DFT results

r2SCAN+rVV10 with PBEsol's Born charges and ε∞ gives perovskite SrTiO3 with 1 Ba for Sr in 4 formula units ((110) film clamped to the lattice of SrRuO3, space group Pm, pseudocubic axes a ≤ b, single domain at 0 K and fixed strain) (remark: this method missed its lab check; functionals give different space groups; for one orientation of the dopants; seems to include a switch that may be irreversible; the cell is polar, so this may be a frozen ferroelectric's response; r2SCAN+rVV10 missed a lab check of how strain shifts anatase's soft mode; omits the quantum motion that keeps real SrTiO3 non-polar) a polarization induced by 1 MV/cm (normal to the film, in the softer sense) of 48.70 μC/cm² and an energy density stored at 1 MV/cm (normal to the film, in the softer sense) of 3.26 J/cm³. ωB97M-V//ωB97X-D3(BJ) gives gaseous TaS (name: tantalum monosulfide) (remark: a ground state's spin is unsure; spin-contaminated) a change in the anion's energy on relaxing from the neutral's geometry of -0.09 eV. RPBE ΔSCF on r2SCAN+rVV10 geometries predicts that a surface Co atom (bonded to 7 Si, and to In of the adsorbate; 0.6 Å below the adsorbate-free surface's top heavy atom) beside reacted InCl3 (split into Cl2In (on Co and Si) and Cl (on Co and Si)) on adsorbate-free (111) surface of CoSi₂ with Si/Co/Si as its top three atomic layers (0.91 nm⁻² coverage) (remark: its lab check passed, but had no case like this; its calibration, in a metal, may not carry over; other products may be lower) has a core-level Co 2p3/2 binding energy (from the Fermi level, calibrated to one measured line) of 778.45 eV. HSE06-D3(BJ)//r2SCAN+rVV10 gives the reaction O-H* + SiHCl3 → O-SiCl3* + H2 on amorphous Al₂O₃ surface bearing 7.2 OH groups per nm² (lateral cell area: 1.11 nm²) (remark: not checked against measurements; one patch of a glass that a learned potential made; other bonds change too; the slab has a lower form) a reaction energy (from the separated reactants to the adsorbed products) of -1.41 eV, a reaction energy (from the separated reactants to the separated products) of -1.38 eV and a desorption energy of the gaseous product of 0.04 eV. ωB97M-V//ωB97X-D3(BJ) gives the gas-phase DEA reaction e⁻ + PbS → Pb + S⁻ (remark: not checked against measurements; an atom's spin-orbit lowering may be too small) a thermochemical threshold energy at 0 K of 1.60 eV. a collision-limit estimate on PBE0-D3(BJ) gives the gas-phase reaction [Mg(OtBu)2]2 → 2 Mg(OtBu)2 (remark: not checked against measurements) a log10 of an upper bound on the high-pressure rate constant in s⁻¹ (200 °C) of -13.8, a log10 of an upper bound on the high-pressure rate constant in s⁻¹ (300 °C) of -7.9 and a log10 of an upper bound on the high-pressure rate constant in s⁻¹ (400 °C) of -3.8. BEEF-vdW on rev-vdW-DF2 geometries predicts that an ordered monolayer of the phosphonic acid C6H7O3P (R-PO(OH)2 → RPO3H* + ½ H2, R = phenyl) on bare TiN(100) (remark: this kind of calculation missed its lab check) has a packing density with the lowest energy per molecule (out of 3.2, 3.74 and 4.48) of 3.74 molecules/nm². r2SCAN+rVV10 predicts that WZ Ga₀.₆₇Sc₀.₃₃N(0001) between N-terminated MoN(0001) plates with no voltage across them (8 cation planes thick, ordered alloy with zigzag chains of the rarer cation, NiAs-type MoN strained to fit the film, abrupt single-domain model, at the interface that the polarization points away from) (remark: not checked against measurements; an electrode reconstructed) has an areal density of contacts from the film's Sc to the electrode's Mo of 10.6 per nm², a shortest length of contacts from the film's Sc to the electrode's Mo of 3.62 Å and a mean length of contacts from the film's Sc to the electrode's Mo of 3.72 Å. LAK on r2SCAN geometries predicts that an O atom (bonded to 2 Ga and 1 Zn; 2.61 Å from the defect) at interstitial H (charge +1; as a hydroxyl; nearest metals Ga at 2.3 Å, Zn at 2.4 Å, Ga at 2.5 Å, Ga at 2.9 Å and In at 3.3 Å) in a-In–Ga–Zn–O with cation ratio In:Ga:Zn = 2:1:2 (remark: such values missed their lab check; a learned potential made the glass; includes a lasting rearrangement of the glass) has a quadrupole coupling C_Q of ¹⁷O of 4.99 MHz. r2SCAN+rVV10//rev-vdW-DF2 gives the reaction CH₂CHCH₂* + O* → CH₂CHCH* + OH* on the Mo(110) surface (remark: not checked against measurements) a reaction energy (each species adsorbed separately) of 0.76 eV. ωB97X-D3(BJ) predicts that the gas-phase reaction Si(CH3)3(NHSi(CH3)3) + SiH3OH → Si(CH3)3(OSiH3) + Si(CH3)3(NH2) (second reactant: a molecular model of a lone silanol, in its smallest model; surface modeled: silica) has a reaction entropy at 298 K and 1 bar of 29.7 J/(mol K) and a zero-point contribution to the reaction enthalpy of 1.3 kJ/mol. DFT (r2SCAN) predicts that an In atom (bonded to 5 O; 3.22 Å from the defect) at an O vacancy (charge +2; the missing O was bonded to 3 In and 1 Ga; nearest metals In at 2.0 Å, In at 2.4 Å, In at 2.7 Å, Ga at 2.9 Å and In at 3.2 Å) in a-In–Ga–Zn–O with cation ratio In:Ga:Zn = 4:2:3 (remark: not checked against measurements; a learned potential made the glass; without the cell's charged background, about 0.2 eV higher per unit of positive charge; with the core hole its sign may differ) has an initial-state In 1s binding-energy shift (relative to its element's mean in the defect-free film) of -0.01 eV and an initial-state In 1s binding-energy shift (relative to the same atom without the defect) of -0.08 eV. B3LYP-D4/C-PCM predicts that the reaction in which peracetic acid oxidizes the Ge–Si bond of the SiGe model cluster Ge(SiH₃)₂F–SiH₃ in water (3 additional explicit water molecules, 1 M etchant, stepwise oxidation) (remark: this method missed its lab check; ωB97M-V's barriers for Ge and SiGe are far above those from measured etch rates) has a Gibbs energy rise at 25 °C (between the two points that set ωB97M-V's barrier) of 74.8 kJ/mol. PBE0-D3(BJ) predicts that the gas-phase reaction CdEt2 → CdEt + Et has a Cd-C distance to the leaving ligand in the reactant of 2.130 Å, a total Wiberg-Mayer bond order to the leaving ligand of 0.55, a relaxed force constant of the bond that breaks of 183 N/m, a Bader charge on the leaving ligand in the reactant of -0.35 e and an electronic dissociation energy to unrelaxed fragments of 272 kJ/mol. ωB97X-D3(BJ) predicts that gaseous Co(MeCp)(CO)⁻ (doublet, anion of: carbonyl(methylcyclopentadienyl)cobalt) has a zero-point energy of 3.207 eV. HSE06-D3(BJ)//r2SCAN+rVV10 predicts that the reaction NH3(g) + H* → NH2* + H2(g) (exchange with a surface group; the molecule's H atom bonds to the surface group's H atom, and the rest of the molecule stays on the surface) at a surface Al atom on otherwise clean AlN(10-10) (1.23 nm² cell) (remark: not checked against measurements; a higher saddle may lie on the way; the barrier may be largely the molecule's release from another site; the saddle covers only a later part of the step; the saddle may be that of another motion) has an activation barrier (from the adsorbed state) of 1.13 eV, a transition-state energy (relative to the separated reactants) of -0.99 eV, a reverse barrier (from the adsorbed products) of 0.05 eV and an overall barrier (largest rise from any state to a later one, desorption included) of 1.41 eV.